DFT results

HfMoS₂Te₂ (P3m1, trigonal), (0001) biaxial strain, ε = +0.8% | SCAN | electronic DOS in a window of about ±0.2 eV centered on the Fermi energy 0.324 states/eV per atom
WVO₄ (P2₁/c, monoclinic) | PET-OMat-S (machine-learned potential) | lowest zone-center optical phonon frequency (negative if imaginary) 123.2 cm^-1
NiPS3 (C2/m), +1% uniaxial strain along [100] | vdW-DF-cx (remark: not the ground state) | magnetization M 0.3 μB per atom
ScBi₂FeO₆ (R3, rhombohedral), (0001) biaxial strain, ε = +1% | PBE+U | largest local spin magnetic moment μ_spin 4.236 Bohr magnetons
Nb₂MoSi₆ (Immm, orthorhombic) | PET-OMat-S (machine-learned potential) | formation energy per atom -0.5 eV/atom
Cr₃P (I-42m, tetragonal), (110) biaxial strain, ε = -1% | DFT (PBE) | electronic DOS in a window of about ±0.4 eV centered on the Fermi energy 1.026 states/eV per atom | strain energy per atom 3.536 meV/atom | average in-plane stress (σxx + σyy)/2 (tensile > 0) -4.890 GPa
wurtzite AlSb, (0001) biaxial strain, ε = +0.75% | MS2 | me* 0.17 m₀ [measured: unstrained AlSb (zincblende, F-43m): electron mass 0.39 m_e (X minimum)]
SnSi₅C₆ (C2, monoclinic), (100) biaxial strain, ε = +2.4% | GFN1-xTB (tight binding) | V/N 12 Å³ per atom
ZnSiN₂ (R3m, rhombohedral) | DFT-LDA | me* 0.26 m₀
Hf2Zr3Ti3Si8 (Pmm2), at 6 GPa | DFT (PBEsol) | V/N 16 Å³ per atom
Ni₃Au₅ (P4mm, tetragonal) | EAM (force field) | c44 58.29 GPa
WMoS₃Se (P3m1, trigonal), (0001) biaxial strain, ε = +2% | r²SCAN+D3(BJ)-ATM | ε(0) 12